Computed values

Task: estimate the PBEsol result for tetragonal HfZrN (P-42_1m, no. 113) ((2,2) superlattice).
Answer: heat of formation -1.40 eV per atom